Simulation summary

When an O atom (bonded to 1 In, 2 Ga and 1 Zn at 1.87 to 2.23 Å) in a-InGaZnO4 cooled at a rate of 270 × 10¹² K/s (melt-quench model no. 5, without defects) is calculated with r2SCAN with semicore states (remark: such values missed their lab check; a learned potential made the glass), the ¹⁷O QCC (C_Q) is 2.89 MHz.